First-principles data

Formula	Case	Theory	Remark	Reaction energy to the adsorbed products, relative to the separated reactants [eV]
bare W(110) slab	reaction Mo(NtBu)2(NMe2)2 → Mo(NtBu)2(NMe2)* + NMe2* (Mo(NtBu)2(NMe2)2 = bis(tert-butylimido)bis(dimethylamido)molybdenum) at a full inhibitor layer of 3-hexyne (bound by hexyne → C6H9* + ½ H2; 3.4 per nm²), supercell area of 1.48 nm²	r2SCAN+rVV10	not checked against measurements; a product has no bond to the surface, and might desorb	2.31